With scalar-relativistic PBE0, we obtain for an isolated S⁰–As⁰ atom pair (energies in the center-of-mass system, classical scattering by the repulsive branch of the lowest state identified) (remark: not checked against measurements) a cross section for momentum transfer at an energy of 100 eV of 3.54 Å², a cross section for momentum transfer at an energy of 300 eV of 2.04 Å², a cross section for momentum transfer at an energy of 1000 eV of 1.03 Å² and a cross section for momentum transfer at an energy of 3000 eV of 0.487 Å².